Simulation summary

| Compound | Space group | Case | Functional | Remark | Result |
|---|---|---|---|---|---|
| GeSiO4(001) slab | P-421m, tetragonal | 16.8 Å thin film | DFT (PBEsol) | - | EA 5.33 eV |
| HfWCr4 | F-43m | Ti substituting for Cr, 1 in 16 | DFT (r2SCAN) | - | unit cell dimension a 6.936 Å; average distance from the dopant site to its 6 nearest neighbors 2.516 Å; relative change in mean atomic volume 1.389 % |
| Y2PTe | R-3m | (11-20) surface, 8.1 Å film | GAM | - | theoretical energy gap 0.00 eV |
| Ca3Pd8Au | R3m, rhombohedral | point defect Zn_Au, 1/4 substitution | SG4 | - | N(E) within ~0.4 eV of EF 0.560 states/eV per atom |
| Mg2Zn6S7Se | P3m1 | B substituting for Zn (site 3 of 6), 1 in 18 | optPBE-vdW | - | theoretical largest Eg near the Fermi energy 2.087 eV; theoretical HOMO-LUMO gap 0.000 eV |
| La3Ni | Pnma | (100) surface, 10.5 Å film | OFR2 | doubtful: it includes the strain energy of another functional's geometry | E_surf 0.94 J/m² |
| Sc3O | P6322, hexagonal | point defect Vac_Sc^0, 24-atom host supercell, O-rich regime | DFT (LDA) | doubtful: it includes the strain energy of another functional's geometry | formation enthalpy 0.15 eV |
| BaPbMgF6 | Cmcm, orthorhombic | - | hybrid DFT (HSE06) | doubtful: the cell and its end members may not have kept one structure | mixing energy relative to Ba2MgF6 and Pb2MgF6 in the I4/mmm structure -19.12 meV atom⁻¹ |